We ran PBE0-D3(BJ) on gaseous HfCl4(py) (py: pyridine) and found that its shortest Hf-Cl distance (centre to ligand) is 2.336 Å, its longest Hf-Cl distance (centre to ligand) is 2.346 Å, its Hf-N distance (centre to ligand) is 2.424 Å, its intrinsic atomic orbital charge on the central Hf is 1.23 e and its Bader charge on the central Hf is 2.48 e.